{"formula": "SrGa2As2O7", "sg": "R32, rhombohedral", "xc": "r²SCAN with HSE06 band edges", "remark": "The perfect crystal gains by a distortion that a defect or a carrier set off in another calculation, so it is probably unstable at 0 K, and these numbers are for the undistorted form", "p-type pinning energy E_pin(p) − E_VBM [eV]": 1.42, "n-type Fermi-level limit below the conduction band edge [eV]": 1.64}
{"formula": "AgCuHgGeS4", "sg": "I-4", "xc": "r²SCAN with HSE06 band edges", "remark": "only lower bounds", "p-type pinning energy E_pin(p) − E_VBM [eV]": 0.54, "n-type Fermi-level limit below the conduction band edge [eV]": 0.13}